Simulation summary

formula & case & method & remark & result \\
\hline
amorphous SiO$_{2}$ surface with an OH density of 4.1 nm⁻² & reaction Ru(tmm)(CO)3 → Ru(tmm)(CO)2* + CO (Ru(tmm)(CO)3 = tricarbonyl(trimethylenemethane)ruthenium) at a full inhibitor layer of (dimethylamino)trimethylsilane (bound by SiMe3(NMe2) + H* → SiC3H9* + C2H7N; 2.8 per nm²), in-plane cell area 1.45 nm², pressure of the gas 10 Pa & transition-state theory on r2SCAN+rVV10 & not checked against measurements; from a constrained structure, not a true saddle; one patch of a glass that a learned potential made; the slab has a lower form; with estimated vibrations & Arrhenius E$_{a}$ of the reaction from the adsorbed state at 250 °C 3.30 eV; log10 of the first-order pre-exponential factor for reaction of the adsorbed species in s⁻¹ at 250 °C 11.9; log10 of the first-order rate constant for reaction of the adsorbed species, in s⁻¹, at 250 °C -19.8; decadic logarithm of the reaction probability per incident molecule at 250 °C -33.4 \\
amorphous Si3N4 with 4.3 NH2 and 4.3 NH per nm² & reaction N-H* + Hf(MeCp)2Me(OMe) → N-Hf(MeCp)2(OMe)* + CH4 (Hf(MeCp)2Me(OMe) = methoxo(methyl)bis(methylcyclopentadienyl)hafnium) at a full inhibitor layer of acetylacetone (enol) (bound by Hacac + NH2* → C5H7O2* + NH3; 3.4 per nm²), less one molecule per cell,, 1.16 nm² cell, gas at 10 Pa & transition-state theory on rev-vdW-DF2//r2SCAN+rVV10 & not checked against measurements; an unconfirmed saddle; its edge-sharing tetrahedra may be unusually reactive; one patch of a glass that a learned potential made; the slab has a lower form; with estimated vibrations & Arrhenius E$_{a}$ of the reaction from the adsorbed state at 250 °C 2.12 eV; log10 of the first-order rate constant for reaction of the adsorbed species, in s⁻¹, at 250 °C -10.2; log10(k$_{rev}$/s⁻¹) at 250 °C 4.1; decadic logarithm of the reaction probability per incident molecule at 250 °C -22.3 \\
bare Ru(0001) & reaction HfCl4 → HfCl3* + Cl* at a full inhibitor layer of methanethiol (bound by MeSH → CH3S* + ½ H2; 6.3 per nm²), less one molecule per cell,, 1.57 nm² cell, gas at 10 Pa & transition-state theory on rev-vdW-DF2//r2SCAN+rVV10 & not checked against measurements; an unconfirmed saddle; the inhibitors move aside, over an unknown barrier; with estimated vibrations & Arrhenius E$_{a}$ of the reaction from the adsorbed state at 250 °C 0.27 eV; log10 of the first-order rate constant for reaction of the adsorbed species, in s⁻¹, at 250 °C 10.5; log10(k$_{rev}$/s⁻¹) at 250 °C 10.8; log10 of the forward rate per site in s⁻¹ at 250 °C, ignoring the reverse reaction 4.1 \\